Calculated properties

SiGe₂C₅ (I4̄2m) by PET-OMat-S (machine-learned potential) → shear modulus (Hill average) 196.7 GPa, Young's modulus (Hill average) 455.4 GPa, energy of mixing from Si3Ge and GeC3 in the P-4m2 structure -266.2 meV/atom
(100) TiMo₃N₂ surface (Imm2), film 6.4 angstroms in thickness by DFT (PBE) → mean distance to the nearest neighbour 2.057 Å, distance between the film's outermost nuclei 4.592 Å, shortest distance between two atoms 1.993 Å
dolomite-type MgCdC2O6 (R-3), Ca substituting for Mg, 1 in 4 by PBE+D3 (remark: doubtful: it includes the strain energy of another functional's geometry) → substitution energy -1.02 eV
LaY₂NbO₇ (Cmcm) by DFT (PBEsol) → mean distance from Y to its 4 nearest neighbours 2.254 Å
NiSi (nickel monosilicide) (Pmmn), (100) slab, film 5.9 angstroms in thickness by DFT (PBE) (remark: doubtful: it includes the strain energy of another functional's geometry) → surface energy 1.48 J/m2
Mo3CrN4 (P-6m2) by DFT (r2SCAN) → density of states within about 0.4 eV of the Fermi level 0.533 states/eV per atom
TaNbN2 (P-3m1) by SevenNet-l3i5 (machine-learned potential) → formation energy -0.96 eV/atom
KIr4O8 (I4/m), F substituting for O (site 2 of 2), 6.25% F by DFT (PBE) → lattice constant a 10.09 Å, lattice constant c 3.210 Å, mean distance from the doped site to its 3 nearest neighbours 2.280 Å, change in volume per atom 0.143 %